Computed values

DFT (PBEsol) gives a (010)-oriented surface of monoclinic In3S6Sc [#11] (5.7 Å thick) a surface energy of 0.49 J/m2. DFT-LDA predicts that tetragonal AsMn2Ru4Sb [#123] (remark: doubtful: it includes the strain energy of another functional's geometry) has an energy of mixing from MnRu2Sb and MnRu2As in the Fm-3m structure of 8.426 meV/atom. PET-OMat-S (machine-learned potential) gives a (0001)-oriented surface of hexagonal Ba3CaSr3 [#176] (3.4 Å thick) a surface energy of 0.34 J/m2. HSE06 hybrid DFT predicts that a neutral Au vacancy in Ba2Pd4AuSn3 [P-4m2] (40-atom cell, from the pure elements) (remark: doubtful: it includes the strain energy of another functional's geometry) has a defect formation energy of 0.94 eV. DFT (PBEsol) gives a Mo substitutional on Ti in cubic titanium trialuminide (1-in-8 replacement) (remark: doubtful) a substitution energy of 1.21 eV. r²SCAN+rVV10 predicts that a neutral Se-on-Mo antisite (next to 4 Se and 2 Te) in WMo3Se7Te [Pm] (24-atom cell) has a mean outward shift of the defect site's first shell of neighbours of 0.211 Å and a largest shift of a host atom of 0.608 Å. r²SCAN+SOC gives the (100) surface of Zr2MoGe2 [P4/mbm] (13.6 Å film) a density of states within about 0.2 eV of the Fermi level of 0.645 states/eV per atom. HISS predicts that neutral antisite Zr on the vanadium sublattice in monoclinic O4VZr [#13] (calculated in a cell of 24 atoms) has a calculated gap between filled and empty levels of 3.852 eV, a net spin moment of the cell of 3 μB and a largest spin moment on one atom of 0.844 μB. r2SCAN meta-GGA gives tetragonal GaPt2Ti3 [#123] a lattice constant a of 2.808 Å and a lattice constant c of 11.66 Å. LDA+U gives an ultrathin sheet of monoclinic CoITe [#12] (1-layer slab) an electron affinity of 4.30 eV. HSE06 hybrid DFT predicts that a neutral missing Cr atom in hexagonal B6CrTa2 [#191] (calculated in a cell of 36 atoms) has a density of states within about 0.4 eV of the Fermi level of 0.170 states/eV per atom and a spin polarisation near the Fermi level of -6.34 %. DFT (PBEsol) gives a (100)-oriented surface of orthorhombic O3VZn [#62] (7.7 Å thick) a surface energy of 0.91 J/m2. r2SCAN meta-GGA gives tetragonal Sc2Se [#139] a density of states within about 0.4 eV of the Fermi level of 0.738 states/eV per atom. HISS gives SrRuPF [P4/nmm] a density of states within about 0.2 eV of the Fermi level of 0.147 states/eV per atom. r2SCAN meta-GGA predicts that a (100)-oriented surface of monoclinic AgCoCu [#12] (11.9 Å thick) has a mean distance to the nearest neighbour of 2.488 Å, a distance between the film's outermost nuclei of 10.80 Å and a shortest distance between two atoms of 2.346 Å. SevenNet-l3i5 (machine-learned potential) gives a Pb substitutional on Mn in G-phase Al12Mn (1-in-4 replacement) a substitution energy of 3.73 eV. DD-r²SCANH predicts that an Al substitutional on Rh in tetragonal MnRh2S4 [#141] (1-in-8 replacement) has a calculated widest gap near the Fermi level of 1.260 eV, a calculated gap between filled and empty levels of 1.260 eV, a net spin moment of the cell of 0.000 μB and a largest spin moment on one atom of 4.258 μB. WC predicts that a Se substitutional on Cl (site 2 of 3) in triclinic Cl3Rb [#2] (1-in-18 replacement) has a calculated gap between filled and empty levels of 0.273 eV. PET-OMat-S+D3(BJ) (machine-learned potential) gives K5HBr4 [I4/mmm] a shear modulus (Hill average) of 8.34 GPa, a Young's modulus (Hill average) of 20.95 GPa, an elastic constant C11 of 25.35 GPa, an elastic constant C12 of 15.62 GPa, an elastic constant C13 of 3.22 GPa and an elastic constant C33 of 34.40 GPa. rVV10 gives an ultrathin sheet of monoclinic S5Se5Sn4Ta [#8] (2-layer) a cleavage energy of 0.37 J/m2. DFT (PBEsol) predicts that a (010)-oriented surface of orthorhombic GeRhZr [#62] (6.0 Å thick) (remark: doubtful: the cells may differ in a second way, such as a distortion that only some of them made, so their differences needn't come from the stated change) has a surface energy of 2.20 J/m2. DFT (PBEsol) predicts that a (001)-oriented surface of tetragonal Pd4Te [#114] (14.4 Å thick) has a density of states within about 0.2 eV of the Fermi level of 0.611 states/eV per atom. vdW-DF-cx predicts that a (001)-oriented surface of monoclinic Ni8P2Sc [#12] (6.7 Å thick) has a work function of 4.54 eV. DFT (PBEsol) predicts that a Zr substitutional on Y in tetragonal Ag5MgY2 [#139] (1-in-8 replacement) has a density of states within about 0.4 eV of the Fermi level of 0.611 states/eV per atom.